When TaTi3Si3Ge (Pm) is calculated with PET-OMAD-S (machine-learned potential), the lowest optical-branch frequency at the BZ center (negative for an imaginary mode) is 122.2 cm-1. We ran PBEsol on C15 ZrV2 ((001)-plane biaxial strain: +2.4%) and found that its lowest optical-branch frequency at the BZ center (negative for an imaginary mode) is 92.21 cm-1.